## Sc6Bi2SbS3 (C2/m), +0.8% uniaxial strain along [010]
PBEsol results
average DOS within approximately ±0.4 eV of the Fermi level: 0.532 states/eV per atom
strain energy E$_{s}$: 0.427 meV/atom
σ$_{uniaxial}$ (tensile > 0): 0.780 GPa

## ordered Hf$_{3}$Mo$_{0.5}$W$_{0.5}$Co$_{2}$ (I4/mmm)
HSE06 results
average DOS within approximately ±0.4 eV of the Fermi level: 0.575 states/eV per atom

## TaSe2 (P-6m2), -2% biaxial strain in the (0001) plane
r2SCAN+D3(BJ) results
average DOS within approximately ±0.4 eV of the Fermi level: 0.617 states/eV per atom
strain energy E$_{s}$: 12.83 meV/atom
mean in-plane stress σ$_{∥}$ (positive = tensile): -4.822 GPa

## InZn$_{2}$Y$_{3}$ (P4/mmm)
r2SCAN+SOC results
average DOS within approximately ±0.4 eV of the Fermi level: 0.660 states/eV per atom

## Ba$_{2}$Br$_{5}$ (Ibam), (001) in-plane biaxial strain of -1.5%
rev-vdW-DF2 results
remark: doubtful
average DOS within approximately ±0.4 eV of the Fermi level: 0.281 states/eV per atom

## Ta8Si3C (P422)
HSE06 results
average DOS within approximately ±0.4 eV of the Fermi level: 0.401 states/eV per atom

## V (Im-3m)
r²SCAN results
average DOS within approximately ±0.4 eV of the Fermi level: 1.619 states/eV per atom

## Pd$_{3}$AgCa$_{8}$ (P422)
PBEsol results
average DOS within approximately ±0.4 eV of the Fermi level: 0.673 states/eV per atom

## LuScN2 (Cmmm)
AM05 results
average DOS within approximately ±0.4 eV of the Fermi level: 0.051 states/eV per atom

## Nb4S5Se3 (Cm)
r2SCAN+D3(BJ) results
average DOS within approximately ±0.4 eV of the Fermi level: 0.638 states/eV per atom

## V$_{2}$TiC$_{2}$ (C2/m)
HSE12s results
average DOS within approximately ±0.4 eV of the Fermi level: 0.301 states/eV per atom
maximum zone-centre vibrational frequency of the computational cell: 751.2 cm-1

## cubic perovskite NbBaO$_{3}$
rMS-RPBEl results
average DOS within approximately ±0.4 eV of the Fermi level: 0.257 states/eV per atom